First-principles data

Q: What does r2SCAN+rVV10 give for La₃AsTe₂ (space group C2/m, no. 12)?
A: The resistivity times mean free path along worst axis is 29.0 ×10⁻¹⁶ Ω m².

Task: estimate the r²SCAN result for scandium magnesium arsenide (Sc₅MgAs₆) (space group C2/m, no. 12).
Answer: resistivity times mean free path along worst axis 35.5 ×10⁻¹⁶ Ω m²

Q: What does r²SCAN give for the La-Nb-Ir-Al compound LaNbIr₂Al (space group I4̄m2, no. 119)?
A: The resistivity times mean free path along worst axis is 15.9 ×10⁻¹⁶ Ω m².

Q: What does r²SCAN give for MoGe2 (space group Pnma)?
A: The resistivity times mean free path along worst axis is 108 ×10⁻¹⁶ Ω m².